Simulation summary

- Ba<sub>8</sub>Bi<sub>4</sub>H<sub>2</sub>O in I4/mmm: r²SCAN+rVV10 electric field gradient V<sub>zz</sub> at O 5.75 ×10²¹ V/m², O-site field-gradient asymmetry parameter 0.00, magnitude of C<sub>Q</sub>(O) 3.56 MHz, max. NQR freq. (O) 1.07 MHz, electric field gradient V<sub>zz</sub> at H -0.046 ×10²¹ V/m², H-site field-gradient asymmetry parameter 0.00
- Pd<sub>5</sub>Te in C2/m: DFT-r2SCAN electric field gradient V<sub>zz</sub> at Te 3.61 ×10²¹ V/m², Te-site field-gradient asymmetry parameter 0.55
- C<sub>21</sub>H<sub>16</sub>O in P-1: r²SCAN+rVV10 electric field gradient V<sub>zz</sub> at O 14.5 ×10²¹ V/m², O-site field-gradient asymmetry parameter 0.40, magnitude of C<sub>Q</sub>(O) 8.97 MHz, max. NQR freq. (O) 2.61 MHz
- Mn2ZnC in R3m: DFT-r2SCAN electric field gradient V<sub>zz</sub> at Zn -6.14 ×10²¹ V/m², Zn-site field-gradient asymmetry parameter 0.00, magnitude of C<sub>Q</sub>(Zn) 18.1 MHz, max. NQR freq. (Zn) 5.43 MHz, electric field gradient V<sub>zz</sub> at C 0.47 ×10²¹ V/m², C-site field-gradient asymmetry parameter 0.00
- K<sub>2</sub>Ni(C<sub>4</sub>O<sub>2</sub>S<sub>2</sub>)<sub>2</sub>·2H<sub>2</sub>O in P2<sub>1</sub>/c: r²SCAN+rVV10 electric field gradient V<sub>zz</sub> at K 2.27 ×10²¹ V/m², K-site field-gradient asymmetry parameter 0.85, magnitude of C<sub>Q</sub>(K) 3.31 MHz, max. NQR freq. (K) 1.84 MHz, electric field gradient V<sub>zz</sub> at Ni -18.3 ×10²¹ V/m², Ni-site field-gradient asymmetry parameter 0.41
- SrRu<sub>3</sub>Sn<sub>6</sub> in Cmcm: DFT-r2SCAN electric field gradient V<sub>zz</sub> at Sr -2.52 ×10²¹ V/m², Sr-site field-gradient asymmetry parameter 0.57, magnitude of C<sub>Q</sub>(Sr) 18.5 MHz, max. NQR freq. (Sr) 3.01 MHz
- orthorhombic dichromium boride: DFT-r2SCAN electric field gradient V<sub>zz</sub> at B 1.11 ×10²¹ V/m², B-site field-gradient asymmetry parameter 0.05, magnitude of C<sub>Q</sub>(B) 1.09 MHz, max. NQR freq. (B) 0.545 MHz
- TlMnPuSe<sub>3</sub> in Cmcm: r²SCAN+rVV10 electric field gradient V<sub>zz</sub> at Tl 3.98 ×10²¹ V/m², Tl-site field-gradient asymmetry parameter 0.71, electric field gradient V<sub>zz</sub> at Mn -3.27 ×10²¹ V/m², Mn-site field-gradient asymmetry parameter 0.45, magnitude of C<sub>Q</sub>(Mn) 26.1 MHz, max. NQR freq. (Mn) 7.55 MHz